| crystal | case | theory | remark | minimum Mn-N distance from the solute [angstrom] | minimum Mn-Si distance from the solute [angstrom] | q<sub>Bader</sub> of the Mn solute [e] | Hirshfeld magnetic moment on the Mn solute atom [Bohr magnetons] | Voronoi cell volume of the Mn solute [Å^3] |
|---|---|---|---|---|---|---|---|---|
| Mn substituting for Co at the coincidence interface of Si-terminated CoSi2(111) with N-terminated wurtzite AlN(000-1) | most stable site, one solute atom per 1.10 nm², matched at 9:13 surface cells, rotated by 13.9°, AlN strained by 0.7% and 0.7% | r2SCAN meta-GGA | an idealized interface, with no sites tried inside the AlN | 2.04 | 2.42 | 0.58 | 2.88 | 13.5 |